When the electron-induced loss of a singly charged bromine cation from gas-phase CHBrI<sub>2</sub> leaving neutral CHI<sub>2</sub> and 2 free electrons is calculated with CCSD(T)//ωB97X-D3(BJ), the E<sub>th</sub> (thermochemical, 0 K) is 14.13 eV.